Calculated properties

| Formula | Case | Functional | Remark | Minimum distance between molybdenum atoms of the molecule and surface molybdenum atoms [Å] | Height of the precursor's Mo relative to the undisturbed layer's topmost non-H atom [Å] | Adsorbate net charge from Bader analysis [e] |
|---|---|---|---|---|---|---|
| clean molybdenum (110) surface | MoCl5 adsorbed on a full inhibitor layer of benzoic acid (bound by PhCOOH → C7H5O2* + ½ H2; 2.0 per nm²), less one molecule per cell,, surface cell area 1.54 nm² | r2SCAN+rVV10 | the adsorbed precursor has a lower state, perhaps behind a barrier | 2.51 | -0.3 | -2.12 |